Formula & Symmetry & Case & Theory & Result \\
\hline
Cd$_{4}$Se$_{3}$S & P$\bar{4}$3m & - & PBE & a-axis length 6.136 angstrom \\
A-type La$_{2}$O$_{3}$ & - & arsenic substitutional on oxygen (6-fold site), 1 in every 18 substituted & PBE & a-axis length 4.016 angstrom; c-axis lattice parameter 6.532 angstrom; mean dopant–neighbour distance over the 6 closest atoms 3.091 angstrom; relative change in volume per atom 9.399 % \\
Ag2GaAlO4 & P-3m1 & - & PBEsol & a-axis length 2.934 angstrom; c-axis lattice parameter 12.27 angstrom \\
CdZn3O4 & Pm & Al substituting for Zn (site 2 of 3), under -1.5% of biaxial strain in the (001) plane (on the ordered crystal's own axes), 1 in 12 & PBE & a-axis length 5.370 angstrom; lattice constant b 3.305 angstrom; c-axis lattice parameter 5.943 angstrom; mean dopant–neighbour distance over the 4 closest atoms 1.803 angstrom; relative change in volume per atom -0.173 % \\